## SiC [P6<sub>3</sub>mc], substitutional P on the Si site at the Si-core 90° Shockley partial in the basal plane, 4H polytype, Burgers vector 1/3⟨1-100⟩, line along ⟨11-20⟩, glide plane (0001), core structure: glide set, with the single-period reconstruction, one defect per 12.3 Å of line
r2SCAN meta-GGA results
remark: this method missed its lab check in Si
segregation energy to the dislocation with E<sub>F</sub> at VBM + 0.51 eV, sign chosen so that positive means attraction: 0.61 eV
segregation energy to the dislocation with E<sub>F</sub> at VBM + 2.07 eV, sign chosen so that positive means attraction: 1.68 eV

## Si [Fd-3m], substitutional Ta on the Si site at the 30° Shockley partial dislocation, Burgers vector 1/6⟨112⟩, line along ⟨110⟩, glide plane (111), core structure: glide set, with its core atoms paired along the line, one defect per 15.4 Å of line
HSE06 on r2SCAN geometries results
remark: the same calculation in r2SCAN missed its lab check
binding energy to the dislocation (positive = attractive) for a mid-gap Fermi level, charge state +1 at the core and 0 in the bulk: 1.27 eV
binding energy to the dislocation in charge state +1 (positive = attractive): 1.48 eV
binding energy to the dislocation in charge state 0 (positive = attractive): 1.19 eV